{"formula": "GdPdBi", "case": "(110) film, about 12 Å thick, with La for the outermost Gd", "xc": "HSE06", "density of states within about 0.2 eV of the Fermi energy [states/eV per atom]": 0.072, "spin polarization near the Fermi level [%]": 36.44, "highest spin moment of any atom [Bohr magnetons]": 7.055}
{"formula": "PtNiZn3", "sg": "C2/c", "case": "(001) surface, 8.6 Å film", "xc": "PBEsol", "density of states within about 0.2 eV of the Fermi energy [states/eV per atom]": 0.401}
{"formula": "Sc3Zr", "case": "slab model of the (0001) surface, about 8 Å thick", "xc": "HSE06", "density of states within about 0.2 eV of the Fermi energy [states/eV per atom]": 1.161}
{"formula": "tetragonal IrPt", "sg": "I41/amd", "case": "(0 0 1) surface, 15.5 Å film", "xc": "PBEsol", "density of states within about 0.2 eV of the Fermi energy [states/eV per atom]": 1.221}
{"formula": "tetragonal Ni3Si (trinickel silicide)", "sg": "I4/mmm", "case": "(1 0 0) surface, 8.7 Å film", "xc": "LDA", "density of states within about 0.2 eV of the Fermi energy [states/eV per atom]": 1.066}
{"formula": "monoclinic ScNb2O6", "sg": "P21/c", "case": "(0 1 0) surface, 7.1 Å film", "xc": "r2SCAN", "density of states within about 0.2 eV of the Fermi energy [states/eV per atom]": 0.175}
{"formula": "RuCoNiAl", "case": "(100) film, about 7 Å thick", "xc": "HSE12s", "density of states within about 0.2 eV of the Fermi energy [states/eV per atom]": 0.208, "spin polarization near the Fermi level [%]": 36.79, "highest spin moment of any atom [Bohr magnetons]": 2.405}
{"formula": "La2Rh2Pd", "case": "slab model of the (100) surface, about 9 Å thick (on the ordered crystal's own axes)", "xc": "r2SCAN", "density of states within about 0.2 eV of the Fermi energy [states/eV per atom]": 0.596}
{"formula": "trigonal WTiSi2C4", "sg": "P3m1", "case": "(11-20) surface, 4.7 Å film", "xc": "N12", "density of states within about 0.2 eV of the Fermi energy [states/eV per atom]": 0.186}
{"formula": "hexagonal WMoGe2", "sg": "P-6m2", "case": "(11-20) surface, 7.9 Å film", "xc": "r2SCAN+SOC", "density of states within about 0.2 eV of the Fermi energy [states/eV per atom]": 0.266}
{"formula": "Hf2Nb3C2N3", "sg": "C2/m", "case": "(100) surface, 13.8 Å film", "xc": "MVS", "density of states within about 0.2 eV of the Fermi energy [states/eV per atom]": 0.421}
{"formula": "Pt3Ni4", "sg": "R3m", "case": "(11-20) surface, 5.3 Å film", "xc": "PBEsol", "density of states within about 0.2 eV of the Fermi energy [states/eV per atom]": 1.922, "spin polarization near the Fermi level [%]": -62.27, "highest spin moment of any atom [Bohr magnetons]": 0.936}
{"formula": "tetragonal MoFe2Pt3", "sg": "P4/mmm", "case": "(1 1 0) surface, 3.8 Å film", "xc": "LDA", "remark": "doubtful", "density of states within about 0.2 eV of the Fermi energy [states/eV per atom]": 1.041}
{"formula": "orthorhombic RuPd5GeSi2", "sg": "Amm2", "case": "(1 1 0) surface, 6.9 Å film", "xc": "r2SCAN-L", "density of states within about 0.2 eV of the Fermi energy [states/eV per atom]": 0.485}
{"formula": "TiPd2In", "sg": "Fm-3m", "case": "(110) surface, 9.0 Å film", "xc": "MS-B86bl", "density of states within about 0.2 eV of the Fermi energy [states/eV per atom]": 0.825}
{"formula": "monoclinic Cr3Rh7", "sg": "C2/m", "case": "(1 0 0) surface, 13.2 Å film", "xc": "vdW-DF-cx", "remark": "not the ground state", "density of states within about 0.2 eV of the Fermi energy [states/eV per atom]": 1.238, "spin polarization near the Fermi level [%]": 32.51, "highest spin moment of any atom [Bohr magnetons]": 2.863}
{"formula": "SrSn2Ge2", "sg": "P-3m1", "xc": "PBEsol+D3(BJ)", "density of states within about 0.2 eV of the Fermi energy [states/eV per atom]": 0.275}
{"formula": "monoclinic W4Mo3", "sg": "C2/m", "case": "(0 0 1) surface, 5.2 Å film", "xc": "PBEsol", "density of states within about 0.2 eV of the Fermi energy [states/eV per atom]": 1.154}
{"formula": "tetragonal Co8Al", "sg": "I4/mmm", "case": "(0 0 1) surface, 7.0 Å film", "xc": "r2SCAN", "density of states within about 0.2 eV of the Fermi energy [states/eV per atom]": 0.695, "spin polarization near the Fermi level [%]": -47.35, "highest spin moment of any atom [Bohr magnetons]": 1.965}
{"formula": "tetragonal HfTiTaPd", "sg": "P4mm", "case": "(1 1 0) surface, 9.1 Å film", "xc": "PBEsol", "density of states within about 0.2 eV of the Fermi energy [states/eV per atom]": 1.142}
{"formula": "WCr3", "sg": "Fm-3m", "case": "(110) surface, 4.1 Å film", "xc": "HSE06", "density of states within about 0.2 eV of the Fermi energy [states/eV per atom]": 0.748}
{"formula": "rhombohedral Ir2Pd3", "sg": "R-3m", "xc": "HSE06", "density of states within about 0.2 eV of the Fermi energy [states/eV per atom]": 0.951}
{"formula": "cubic Ba3Pd4Zn4", "sg": "I-43m", "case": "(1 0 0) surface, 7.9 Å film", "xc": "HSE06", "density of states within about 0.2 eV of the Fermi energy [states/eV per atom]": 0.383}
{"formula": "tetragonal MnPt2Al", "sg": "P4/mmm", "case": "(1 1 0) surface, 4.0 Å film", "xc": "HSE06", "remark": "not the ground state", "density of states within about 0.2 eV of the Fermi energy [states/eV per atom]": 0.242, "highest spin moment of any atom [Bohr magnetons]": 4.519}